| formula | symmetry | system | experiment | functional | energy of formation [eV/atom] |
|---|---|---|---|---|---|
| CuRe3Te4Br2 | P-1, triclinic | - | - | r2SCAN+rVV10 | -0.26 |
| NpRh2Al2 | I4/mmm, tetragonal | - | - | PBE | -0.52 |
| RbKTc2Cl6 | Fm-3m, cubic | - | - | r2SCAN | -1.18 |
| GdAu2Al | Fm-3m | - | - | r2SCAN | -0.69 |
| cubic CsSrCl3 | Pm-3m | - | - | r2SCAN0 | -2.66 |
| manganese orthovanadate | C2/m, monoclinic | - | - | r2SCAN+U | -2.22 |
| MoOsB4 | P-6m2 | - | - | PBE | -0.30 |
| NiMn2WO6 | R3, rhombohedral | - | - | PBE | -1.53 |
| Cs3VAs2 | C2/c, monoclinic | - | - | r2SCAN+rVV10 | -0.52 |
| Sr2MnRuO6 | I4/m | - | - | HSE06 | -2.11 |
| bismuth vanadate | C2, monoclinic | - | - | PBE | -1.83 |
| Na4SnO3 | Cc, monoclinic | - | - | PBE | -1.34 |
| LaAuI | P-3m1, trigonal | - | - | vdW-DF-cx | -1.08 |
| SrHg2Bi | Cmcm | - | - | r2SCAN | -0.50 |
| Fr2KYCl6 | P-3m1, trigonal | - | - | r2SCAN0 | -2.47 |
| cubic double perovskite Sr2MgTeO6 | Fm-3m, cubic | - | - | r2SCAN | -2.54 |
| Ti2Co4CdSn | R-3m, rhombohedral | - | - | PBEsol | -0.27 |
| RbAuSe | Pmma | - | - | r2SCAN | -0.84 |
| NaLu2NbO6 | Pnnm, orthorhombic | - | - | HSE06 | -3.10 |
| nickel oxide | Fm-3m, cubic | - | formation enthalpy = -244 kJ/mol, or -1.26 eV/atom (298 K) | r2SCAN+rVV10 | -1.21 |
| B2 CoBe | - | nonmagnetic calculation | - | PBE | -0.29 |
| lead fluorosilicate | I-4, tetragonal | - | - | PBE | -2.86 |
| Li2HfF6 | P-31m | - | - | r2SCAN | -3.71 |
| La2LuCl9 | P63/m | - | - | HSE06 | -2.52 |
| La2NiZrO6 | P21/c | - | - | PBE | -2.87 |
| CsGaS2 | I-42d, tetragonal | - | - | PBE | -1.00 |
| AlSbO3 | C2/m, monoclinic | - | - | PBE | -2.15 |
| Eu2IrSn | R3m | - | - | r2SCAN | -0.49 |
| Na11Mn2I4Cl11 | I-4m2, tetragonal | - | - | r2SCAN+U+rVV10 | -1.77 |
| Cs2SF6 | R3m, rhombohedral | nonmagnetic calculation | - | r2SCAN | -2.25 |
| antifluorite potassium oxide | - | - | formation enthalpy = -361.5 kJ/mol (298 K) | HSE06 | -0.97 |
| BaFePdAs2 | I4/mmm, tetragonal | - | - | r2SCAN | -0.74 |